{"formula": "hexagonal V3Te4", "sg": "P6_3/m, hexagonal", "xc": "r2SCAN", "formation energy [eV/atom]": -0.34}
{"formula": "Hf3V2S2Se8", "sg": "P3m1", "xc": "PET-OMat-S (machine-learned potential)", "remark": "doubtful: it includes the strain energy of another functional's geometry", "formation energy [eV/atom]": -1.04}
{"formula": "In3Al", "sg": "P4/mmm", "xc": "PBE", "formation energy [eV/atom]": 0.09}
{"formula": "orthorhombic Fe2PtNi5", "sg": "Cmmm, orthorhombic", "xc": "MACE-MPA-0 (machine-learned potential)", "formation energy [eV/atom]": -0.12}
{"formula": "trigonal ordered HfS1.5Te0.5", "sg": "P3m1, trigonal", "xc": "PET-OMAD-S (machine-learned potential)", "remark": "doubtful: it includes the strain energy of another functional's geometry", "formation energy [eV/atom]": -1.40}
{"formula": "ordered ZrSe1.75S0.25", "case": "isolated sheet", "xc": "PET-OMat-S (machine-learned potential)", "formation energy [eV/atom]": -1.24}
{"formula": "orthorhombic Co3Au3Sn2", "sg": "Pmm2, orthorhombic", "xc": "PET-OMat-S (machine-learned potential)", "formation energy [eV/atom]": 0.17}
{"formula": "orthorhombic ordered Hf0.75Ti0.25O2", "sg": "Cmmm, orthorhombic", "xc": "SCAN", "remark": "doubtful: it includes the strain energy of another functional's geometry", "formation energy [eV/atom]": -3.64}
{"formula": "trigonal Ga2NP", "sg": "P-3m1, trigonal", "xc": "PBEsol", "formation energy [eV/atom]": 0.21}
{"formula": "trigonal Ag2Al3", "sg": "P-3m1, trigonal", "xc": "PET-OMat-S (machine-learned potential)", "formation energy [eV/atom]": 0.02}
{"formula": "tetragonal Sr3ZrHf2O9", "sg": "P4/mmm, tetragonal", "xc": "PBE", "remark": "doubtful: it includes the strain energy of another functional's geometry", "formation energy [eV/atom]": -3.34}
{"formula": "trigonal CoAgAl", "sg": "P3m1, trigonal", "xc": "SevenNet-0 (machine-learned potential)", "formation energy [eV/atom]": -0.01}
{"formula": "LaYPt4Pb4", "sg": "P4mm", "xc": "LDA", "remark": "doubtful: it includes the strain energy of another functional's geometry", "formation energy [eV/atom]": -0.47}
{"formula": "cubic Mg3VO4", "sg": "Pm-3m, cubic", "xc": "r2SCAN", "formation energy [eV/atom]": -2.76}
{"formula": "orthorhombic Pb2SnTiO6", "sg": "Amm2, orthorhombic", "xc": "PBE", "formation energy [eV/atom]": -1.85}
{"formula": "Ge3Si3N8", "sg": "R3", "xc": "revPBE+D3(BJ)", "remark": "doubtful: it includes the strain energy of another functional's geometry", "formation energy [eV/atom]": -0.57}
{"formula": "trigonal AgSb2AlSe5", "sg": "P3m1, trigonal", "xc": "LDA", "remark": "doubtful: it includes the strain energy of another functional's geometry", "formation energy [eV/atom]": -0.31}
{"formula": "CsLi2FeO3", "sg": "Pmmn", "xc": "PBE+U", "formation energy [eV/atom]": -1.72}
{"formula": "hexagonal TiMoS4", "sg": "P-6m2, hexagonal", "xc": "PBE+D3(BJ)", "formation energy [eV/atom]": -1.12}
{"formula": "trigonal Ti4V2CN", "sg": "P-3m1, trigonal", "xc": "LDA", "formation energy [eV/atom]": -0.68}
{"formula": "HfZr3O8", "sg": "C222", "xc": "LDA", "remark": "doubtful: it includes the strain energy of another functional's geometry", "formation energy [eV/atom]": -3.83}
{"formula": "tetragonal Cs2CuSbF6", "sg": "P4/mmm, tetragonal", "xc": "SevenNet-0 (machine-learned potential)", "formation energy [eV/atom]": -2.20}
{"formula": "Th2Zn17-type Sm2Fe15Si2", "xc": "PBE", "formation energy [eV/atom]": -0.06}
{"formula": "Ca2TiNbO6", "sg": "P4/mmm", "xc": "PBEsol", "formation energy [eV/atom]": -3.06}
{"formula": "monoclinic HfSi5C3Ge3", "sg": "Pm, monoclinic", "xc": "PET-OMat-S (machine-learned potential)", "formation energy [eV/atom]": 0.24}
{"formula": "orthorhombic W2TeO9", "sg": "Imma, orthorhombic", "case": "Imma configuration, 44% heteroatomic pairs", "xc": "PBE", "formation energy [eV/atom]": -1.67}
{"formula": "tetragonal Sr2ZrSnO6", "sg": "I4/m, tetragonal", "xc": "PBE", "formation energy [eV/atom]": -2.78}
{"formula": "monoclinic ordered MgTe0.75S0.25", "sg": "Cm, monoclinic", "xc": "r2SCAN", "formation energy [eV/atom]": -1.17}
{"formula": "orthorhombic CdHg2Se3", "sg": "Imm2, orthorhombic", "xc": "PBEsol", "formation energy [eV/atom]": -0.32}
{"formula": "Al4PN3", "sg": "P-43m", "xc": "r2SCAN+D3(BJ)", "formation energy [eV/atom]": -1.17}
{"formula": "TiMoN", "sg": "Cmmm", "xc": "PBE", "formation energy [eV/atom]": -0.82}
{"formula": "ZnSiO3 ilmenite", "xc": "LDA", "remark": "doubtful: it includes the strain energy of another functional's geometry", "formation energy [eV/atom]": -2.55, "measured": "ZnSiO3 (phase not stated): formation enthalpy -294.6 kcal/mol (298 K)"}